| compound | symmetry | system | functional | result |
|---|---|---|---|---|
| Cu5 Ti1 | F-43m, No. 216 | uniaxial strain ∥ [110]: +1.5% | BEEF-vdW | density of states within about 0.2 eV of the Fermi level 0.714 states/eV per atom; energy relative to the unstrained cell 1.365 meV/atom; uniaxial stress, positive in tension 2.270 GPa |
| Mo2RuCo5 | Amm2 | - | DFT (LDA) | density of states within about 0.2 eV of the Fermi level 0.946 states/eV per atom |